Computed values

1. B-Ta<sub>2</sub>O<sub>5</sub>, substitutional Ga on the Ta site (Ga<sub>Ta</sub>), 12.5% Ga: r²SCAN computed gap between filled and empty levels 0.898 eV
2. Hg2Zn3SeTe4 in Cm, Sb substituting for Te (site 3 of 4), 1 in 12: r²SCAN computed gap between filled and empty levels 0.000 eV
3. CsLiTeCl<sub>6</sub> in P312, no. 149, neutral Cl monovacancy (V<sub>Cl</sub>), 27-atom cell: HSE computed gap between filled and empty levels 1.744 eV, net spin moment of the cell 1 μB, largest spin moment on one atom 0.390 μB
4. Pb2SSe in Pmmm, P substituting for S (site 1 of 2), 1 in 6: GGA-PBEsol computed gap between filled and empty levels 0.000 eV
5. RbNaPb2As2 in P3m1, Sb substituting for Pb (site 2 of 2), 1 in 8: r²SCAN computed gap between filled and empty levels 0.000 eV
6. ZnSe, substitutional C on the Se site (C<sub>Se</sub>), 12.5% C: HSE computed gap between filled and empty levels 0.000 eV
7. YMnAlS4 in Imma, Ga substituting for Al, 1 in 4: LDA (remark: not the ground state; doubtful: the moment doesn't fit the electron count, so bands are partly filled on this k-mesh) computed gap between filled and empty levels 0.000 eV
8. In<sub>5</sub>AlP<sub>5</sub>Sb in P3m1, no. 156: LDA computed gap between filled and empty levels 0.000 eV
9. SiO<sub>2</sub> in C2/c, no. 15, substitutional Br on the O site (Br<sub>O</sub>) (site 1 of 3), 4.17% Br: HISS computed gap between filled and empty levels 3.357 eV, net spin moment of the cell 1 μB, largest spin moment on one atom 0.137 μB
10. cubic Zn<sub>3</sub>N<sub>2</sub>, substitutional Li on the Zn site (Li<sub>Zn</sub>), 1 in 24: AM05 computed gap between filled and empty levels 0.000 eV
11. CoSnF6 in R-3, Fe substituting for Co, 1 in 4: HSE computed gap between filled and empty levels 2.126 eV, net spin moment of the cell 13 μB, largest spin moment on one atom 3.741 μB
12. HfZrS2Te2, Sb substituting for Te in a sheet, 25% Sb: HSE computed gap between filled and empty levels 0.000 eV
13. Mo2STe3 in P3m1, neutral Te vacancy (site 4 of 6), 36-atom cell: r2SCAN+rVV10 computed gap between filled and empty levels 0.000 eV
14. Al<sub>8</sub>PAs<sub>5</sub>Sb<sub>2</sub> in Cm, no. 8, neutral Al monovacancy (V<sub>Al</sub>) (site 3 of 8), 32-atom cell: LDA computed gap between filled and empty levels 0.000 eV
15. TiGa<sub>6</sub>AlAs<sub>8</sub> in P1, no. 1, far pair: HISS computed gap between filled and empty levels 0.502 eV
16. antifluorite Mg<sub>2</sub>Si, substitutional Cl on the Si site (Cl<sub>Si</sub>), 1 in 16: vdW-DF computed gap between filled and empty levels 0.000 eV
17. YSc7N8 in Fm-3m: GGA-PBEsol computed gap between filled and empty levels 0.000 eV
18. Cd<sub>4</sub>Hg<sub>3</sub>Se<sub>2</sub>Te<sub>5</sub> in P1, no. 1, neutral Cd monovacancy (V<sub>Cd</sub>) (site 4 of 4), 28-atom cell: rev-vdW-DF2 computed gap between filled and empty levels 0.000 eV
19. V2SiN2S2 in P-6m2: mBJ computed gap between filled and empty levels 0.000 eV
20. beta-NiC<sub>2</sub>O<sub>4</sub>, substitutional Cu on the Ni site (Cu<sub>Ni</sub>), 1 in 4: GGA-PBEsol (remark: not the ground state; doubtful) computed gap between filled and empty levels 0.000 eV
21. InAl<sub>3</sub>B<sub>2</sub>As<sub>6</sub> in P1, no. 1, substitutional Ge on the B site (Ge<sub>B</sub>) (site 1 of 2), 1 in 4: AM05 computed gap between filled and empty levels 0.000 eV
22. PtS in P4<sub>2</sub>/m, no. 84, substitutional Mo on the Pt site (Mo<sub>Pt</sub>) (site 3 of 3), 1 in 16: DSH computed gap between filled and empty levels 0.530 eV, net spin moment of the cell 4 μB, largest spin moment on one atom 3.033 μB
23. CdAs<sub>2</sub> in I4<sub>1</sub>22, no. 98, substitutional Ta on the Cd site (Ta<sub>Cd</sub>), 1 in 8: DD-RSH-CAM (remark: doubtful: the moment doesn't fit the electron count, so bands are partly filled on this k-mesh) computed gap between filled and empty levels 0.000 eV, net spin moment of the cell 2 μB, largest spin moment on one atom 1.142 μB
24. MgCd<sub>2</sub>Se<sub>3</sub> in C2/m, no. 12, substitutional Sb on the Se site (Sb<sub>Se</sub>) (next to 5 Cd and 1 Mg), 1 in 18: r2SCAN+rVV10 computed gap between filled and empty levels 0.000 eV
25. Cs<sub>4</sub>HBr<sub>3</sub> in Cmmm, no. 65, substitutional Te on the Br site (Te<sub>Br</sub>) (site 1 of 2), 5.56% Te: DD-RSH-CAM computed gap between filled and empty levels 3.222 eV, net spin moment of the cell 1 μB, largest spin moment on one atom 0.594 μB
26. BaLaNiBiO<sub>6</sub> in Cm, no. 8: LDA+U computed gap between filled and empty levels 0.021 eV
27. CaH<sub>2</sub>CdO<sub>2</sub>Cl<sub>2</sub> in P3m1, no. 156, neutral H monovacancy (V<sub>H</sub>) (site 2 of 2), 32-atom cell: GGA-PBEsol computed gap between filled and empty levels 0.409 eV
28. Rh<sub>6</sub>Bi<sub>3</sub>Te<sub>8</sub>Se in P1, no. 1, far pair: r2SCANh computed gap between filled and empty levels 0.000 eV
29. Cu2ZnGeTe4 in I-4, S substituting for Te, 1 in 16: GGA-PBEsol computed gap between filled and empty levels 0.000 eV
30. Si4CGe3 in I-42m, P substituting for C, 1 in 8: LDA computed gap between filled and empty levels 0.000 eV, computed widest gap near the Fermi level 0.252 eV
31. In<sub>3</sub>BN<sub>4</sub> in P-43m, no. 215, substitutional Ge on the B site (Ge<sub>B</sub>), 1 in 8: LDA computed gap between filled and empty levels 0.000 eV
32. In3PAs2 in P21, neutral As vacancy (site 1 of 2), 24-atom cell: HSE computed gap between filled and empty levels 0.000 eV